Simulation summary

VKCsF2Br4 in I-4m2, No. 119 was studied in MS2 (remark: doubtful: it includes the strain energy of another functional's geometry), where its ΔEf equals -1.97 eV/atom. Within SCAN, Cd3V in Pm-3m, No. 221 (remark: not the ground state) is found to have a magnetization M of 0.77 μB/atom. Ir4ScMg in F-43m, No. 216 was studied in MACE-MPA-0 (machine-learned potential), where its bulk modulus equals 201 GPa. Within LDA, Pt2MoCrTi4 in P4/mmm, No. 123 is found to have an average DOS within approximately ±0.2 eV of the Fermi level of 0.719 states/eV per atom. Within OFR2, Pt7Si in Fm-3m is found to have an average DOS within approximately ±0.2 eV of the Fermi level of 1.053 states/eV per atom. ordered Al0.25In0.5Ga0.25P0.75Sb0.25 in Pm, No. 6 was studied in PBEsol, where its mean atomic volume equals 24.8 Å³ per atom. C10H8N2 in P21/c, No. 14 (+3% uniaxial strain along [001]) was studied in RS-DDH, where its calculated minimum direct band gap equals 5.824 eV. Within EAM (force field), Pd6Au5Ag in P2/m is found to have a bulk modulus of 173 GPa. Within M06-HF, SnPbTe2 in P21/m, No. 11 is found to have a calculated band gap of 4.95 eV. Pd4Co5 in I4/mmm (no spin) was studied in PBEsol (remark: doubtful), where its E − E(FM start) equals 416.2 meV per Co atom. In4GaPSb4 in R3m was studied in r2SCAN, where its cell parameter a equals 4.498 Å, its c equals 55.18 Å, its density ρ equals 5.394 g cm⁻³ and its mean nearest-neighbour (NN) spacing equals 2.720 Å. Within PBEsol, Cu4AgIr2 in R3m, No. 160 is found to have an average DOS within approximately ±0.2 eV of the Fermi level of 0.629 states/eV per atom. Within vdW-DF-cx, Cr2Ir3Zn in P4/mmm (remark: doubtful: it includes the strain energy of another functional's geometry) is found to have a ΔEf of -0.24 eV/atom. Within r2SCAN, Pd8Te in I4/mmm (+0.75% uniaxial strain along [110]) is found to have a mean atomic volume of 15.6 Å³ per atom. Within BEEF-vdW, IrRe3 in Pm-3m, No. 221 (on the lattice of Mn3Ir) is found to have a bulk modulus of 875 GPa. Sn2HgNiU2 in P-6m2, No. 187 was studied in PET-OMat-S (machine-learned potential) (remark: without LO-TO splitting), where its ω_max(Γ) equals 148 cm^-1. Mn2CaCs2Te4 in C2/m, No. 12 (+0.8% biaxial strain in the (010) plane) was studied in r2SCAN, where its magnetization M equals 0.00 μB/atom. FeKSe2 in C2/c, No. 15 (+1.5% biaxial strain in the (001) plane) was studied in HSE06 (remark: doubtful: the k-points may have missed a band edge, or a crossing of bands), where its calculated band gap equals 2.07 eV. Within optPBE-vdW, Cu2ScInS4 in P2221 (remark: doubtful: it includes the strain energy of another functional's geometry) is found to have a ΔEf of -0.94 eV/atom. CuCo3W2 in R-3m, No. 166 was studied in HSE06, where its magnetization M equals 1.15 μB/atom. Within MACE-MPA-0 (machine-learned potential), Sn2CuAuNi8 in P3m1, No. 156 is found to have a ΔEf of -0.03 eV/atom. Within vdW-DF-cx, ordered SbGaS0.5Se2.5 in P-3m1, No. 164 (-0.5% uniaxial strain along [11-20]) is found to have an average DOS within approximately ±0.2 eV of the Fermi level of 0.160 states/eV per atom. Within PBEsol, Cd3Mg5Se4Te4 in R3m is found to have an orientationally averaged effective hole mass (harmonic average) of 0.331 m0. Cd2AgCe in Pm-3m, No. 221 was studied in PBEsol, where its average DOS within approximately ±0.4 eV of the Fermi level equals 2.488 states/eV per atom, its spin polarization near EF equals 56.28 %, its maximum site-projected spin moment equals 1.130 μB and its configurational energy (Fm-3m ordering taken as zero) equals 53.66 meV atom⁻¹. Cr5Te6Se2 in C2/m, No. 12 was studied in MACE-MPA-0 (machine-learned potential), where its VRH shear modulus G equals 23.79 GPa, its aggregate Young's modulus Y (VRH) equals 59.15 GPa, its νH equals 0.243, its speed of sound (longitudinal, polycrystalline) equals 3.409 km/s, its aggregate shear-wave velocity VS equals 1.986 km/s and its Debye temperature from elastic constants equals 224.1 K. Pb2CaTe3 in P-3m1, No. 164 was studied in PBEsol, where its lowest zone-center optical phonon frequency (negative if imaginary) equals 47.77 cm^-1. Within PBEsol, Co3GeSi in Cmcm is found to have a mean atomic volume of 11.7 Å³ per atom. Sn2MgAs2 in Cmc21, No. 36 (+1% uniaxial strain along [100]) was studied in PET-OMat-S+D3(BJ) (machine-learned potential), where its mean atomic volume equals 23.8 Å³ per atom. ordered Mg0.5Cd0.5B2 in Fmmm, No. 69 was studied in r2SCAN, where its calculated band gap equals 0.00 eV. Within OFR2, ordered Hf0.5Zr0.5I2Cl in C2, No. 5 (remark: doubtful) is found to have an average DOS within approximately ±0.2 eV of the Fermi level of 0.416 states/eV per atom. Within HSE06, AuMo3 in Pm-3n, No. 223 is found to have a νH of 0.406, a speed of sound (longitudinal, polycrystalline) of 5.163 km/s, an aggregate shear-wave velocity VS of 2.053 km/s and a Debye temperature from elastic constants of 277.0 K. SnY4SbS2 in P2/m, No. 10 was studied in HSE06, where its calculated band gap equals 0.00 eV.